[r2SCAN] LaAuGe3 (I4mm, no. 107): 5d orbital population per La atom (occupied states) = 2.0, barycentre of the filled part of the La 5d band referenced to the Fermi energy = -3.30 eV, 4f orbital population per La atom (occupied states) = 0.2, barycentre of the filled part of the La 4f band referenced to the Fermi energy = -1.66 eV, 5d orbital population per Au atom (occupied states) = 9.5, barycentre of the filled part of the Au 5d band referenced to the Fermi energy = -5.77 eV
[r2SCAN+rVV10] C6H16Cl2GeN8 (C2/c, no. 15): 2p orbital population per N atom (occupied states) = 3.2, mean energy of the filled nitrogen 2p states measured from the valence band edge = -4.41 eV, 1s orbital population per H atom (occupied states) = 0.7, mean energy of the filled hydrogen 1s states measured from the valence band edge = -5.05 eV, 3p orbital population per Cl atom (occupied states) = 5.5, mean energy of the filled chlorine 3p states measured from the valence band edge = -1.52 eV
[r2SCAN+rVV10] LaY2ScBi4 (P2/m, no. 10): 6s orbital population per Bi atom (occupied states) = 1.6, barycentre of the filled part of the Bi 6s band referenced to the Fermi energy = -10.70 eV, 6p orbital population per Bi atom (occupied states) = 3.9, barycentre of the filled part of the Bi 6p band referenced to the Fermi energy = -2.20 eV
[r2SCAN+rVV10] Rb2Sc2ZrTe6 (C2/m, no. 12): 4p orbital population per Rb atom (occupied states) = 6.0, mean energy of the filled rubidium 4p states measured from the valence band edge = -11.86 eV, 3d orbital population per Sc atom (occupied states) = 1.7, 4d orbital population per Zr atom (occupied states) = 2.7, 5s orbital population per Te atom (occupied states) = 1.8, mean energy of the filled tellurium 5s states measured from the valence band edge = -10.72 eV
[r2SCAN+rVV10] BaPtBi (P-6m2, no. 187): 6p orbital population per Bi atom (occupied states) = 4.0, barycentre of the filled part of the Bi 6p band referenced to the Fermi energy = -2.41 eV
[r2SCAN] Ta8Tc (I4/mmm, no. 139): 5d orbital population per Ta atom (occupied states) = 4.0, barycentre of the filled part of the Ta 5d band referenced to the Fermi energy = -1.87 eV, 4d orbital population per Tc atom (occupied states) = 6.1, barycentre of the filled part of the Tc 4d band referenced to the Fermi energy = -2.32 eV
[r2SCAN] Cr2NiRh6 (Fmmm): 3d orbital population per Cr atom (occupied states) = 4.9, barycentre of the filled part of the Cr 3d band referenced to the Fermi energy = -2.42 eV, 3d orbital population per Ni atom (occupied states) = 8.7, barycentre of the filled part of the Ni 3d band referenced to the Fermi energy = -2.21 eV, 4d orbital population per Rh atom (occupied states) = 8.2, barycentre of the filled part of the Rh 4d band referenced to the Fermi energy = -3.01 eV
[r2SCAN] Sm(SO4)(OH) (P21/c, no. 14): 5d orbital population per Sm atom (occupied states) = 1.1, mean energy of the filled samarium 5d states measured from the valence band edge = -3.34 eV, 1s orbital population per H atom (occupied states) = 0.3, mean energy of the filled hydrogen 1s states measured from the valence band edge = -4.70 eV, 3p orbital population per S atom (occupied states) = 1.2, mean energy of the filled sulfur 3p states measured from the valence band edge = -6.11 eV